Calculated properties

Co₂Pt [#63] by r2SCAN + SOC => anisotropy field B_a 16 T
AlCrF₅ [#71] by r2SCAN + SOC => anisotropy field B_a 1.0 T
Ni₈Pd₂Cu [#2] by r2SCAN + SOC => anisotropy field B_a 1.0 T